At the SevenNet-0 (machine-learned potential) level, a neutral Sc vacancy (next to 2 Ge, 10 Sc and 3 Te) in Sc10Ge3Te3 [P-62m] (32-atom cell, from the pure elements) shows a formation energy of 0.9 eV.

At the r²SCAN+D3(BJ)-ATM level, the (110) surface of Li3NbO4 [Pmn21] (8.5 Å film) shows a surface energy of 0.7 J/m².

According to r2SCAN, BaIrRhB$_2$ [I$\bar{4}$m2] has a volume of 18 Å³ per atom.

At the HSE12s level, HfTl2Ga [Fmmm] shows a computed band gap of 0.0 eV.